| Crystal | Symmetry | System | Theory | Remark | Result |
|---|---|---|---|---|---|
| 2H-CuAlO2 | P63/mmc | - | vdW-DF-C09 | - | mean electron effective mass 0.66 electron masses |
| Ti2SiMoC4 | P3m1 | - | MACE-MPA-0 (machine-learned potential) | - | volume 12.4 Å³ per atom |
| Ga4TaNb3O16 | C2 | -2.4% uniaxial deformation along [001] | r2SCAN | - | mean electron effective mass 1.32 electron masses |
| In2HfBr2I4 | C2/m | - | r2SCAN | - | volume 38.5 Å³ per atom |
| SnGe2SeTe2 | P-3m1 | +2% (11-20) biaxial strain | r2SCAN | - | volume 27.6 Å³ per atom |
| SbInO3 | Cm | - | r2SCAN | - | density 5.971 g/cm³; mean distance to the nearest neighbour 2.019 Å; lattice constant a 6.181 Å; lattice constant b 5.967 Å; lattice constant c 4.296 Å; β of the conventional cell 92.84 ° |
| VRh7 | P-6m2 | on the lattice of VCo7 | r2SCAN | - | density of states within about 0.2 eV of the Fermi level 0.821 states/eV per atom; shear modulus (Hill average) 262.6 GPa; Young's modulus (Hill average) 705.5 GPa; elastic constant C11 1171 GPa; elastic constant C12 570.4 GPa; elastic constant C13 505.4 GPa |
| Rb3TaSeTe3 | R3m | - | TASK | - | computed smallest direct gap 2.376 eV |
| C6H6In2F2O4 | P-1 | under 1 GPa | LDA | doubtful | hole mass (harmonic mean over directions) 3.172 m_e |
| Zr4FeNi | I422 | - | PET-OMat-S (machine-learned potential) | - | bulk modulus 106 GPa |
| SnGe2C4Si | I-4 | - | HSE06 | - | volume 12.3 Å³ per atom |
| Pd3PtTe6 | R3m | - | MACE-MPA-0 (machine-learned potential) | - | elastic constant C44 13.60 GPa; Poisson's ratio (Hill average) 0.340; longitudinal speed of sound in a polycrystal 2.671 km/s; transverse speed of sound in a polycrystal 1.315 km/s; elastic Debye temperature 150.8 K |